Computed values

| compound | system | functional | remark | result |
|---|---|---|---|---|
| clean TiSi<sub>2</sub>(001) with the C54 structure | MoO2Cl2 adsorbed on a full inhibitor layer of acetylacetone (enol) (bound by Hacac → C5H7O2* + H*; 2.6 per nm²), 1.57 nm² cell, gas at 10 Pa | transition-state theory on r²SCAN+rVV10 | not checked against measurements; the adsorbed precursor is ionized, so this holds only at about one per cell; the slab has a lower form; with estimated vibrations | log10 of the equilibrium fractional coverage by the intact molecule, ignoring reactions (400 °C) -5.4 |
| bare TiN(100) surface | MoO2Br2 adsorbed on a full inhibitor layer of aniline (bound by aniline → C6H6N* + ½ H2; 4.5 per nm²), 1.78 nm² cell, gas at 10 Pa | transition-state theory on r²SCAN+rVV10 | not checked against measurements; it binds more strongly between the inhibitors; its electronic state is in doubt; with estimated vibrations | log10 of the equilibrium fractional coverage by the intact molecule, ignoring reactions (400 °C) -10.7 |
| methylated amorphous SiO<sub>2</sub> with 2.8 × 10¹⁴ Si-CH<sub>3</sub>/cm² and 1.4 × 10¹⁴ OH/cm² (SiOCH model) | butylsilane adsorbed, 1.45 nm² cell, gas at 10 Pa | transition-state theory on ωB97M-V//r²SCAN+rVV10 | not checked against measurements; one patch of a glass that a learned potential made; the slab may have a lower form | log10 of the equilibrium fractional coverage by the intact molecule, ignoring reactions (250 °C) -7.5 |
| amorphous Al<sub>2</sub>O<sub>3</sub> surface with an OH density of 7.2 nm⁻² | tetrakis(dimethylamido)hafnium adsorbed on a full inhibitor layer of aniline (bound by aniline + OH* → C6H6N* + H2O; 4.5 per nm²), less one molecule per cell,, 1.11 nm² cell, gas at 10 Pa | transition-state theory on ωB97M-V//r²SCAN+rVV10 | not checked against measurements; one patch of a glass that a learned potential made; the slab has a lower form; with estimated vibrations | log10 of the equilibrium fractional coverage by the intact molecule, ignoring reactions (250 °C) -8.0 |